We ran r²SCAN on Fe₂TiHfSb₂ (space group P4̄m2, tetragonal) and found that its average volume per atom is 18.6 Å^3/atom.
When TiN(001) on Y2Si2O7(110) (thortveitite structure) is calculated with r2SCAN+rVV10 (remark: this method failed a lab check: a work of adhesion's change between two substrates), the interfacial cleavage energy is 1.15 J m-2, the work of adhesion Wad (at most 2γ_metal) is 1.15 J m-2 and the wetting angle is 111 degrees.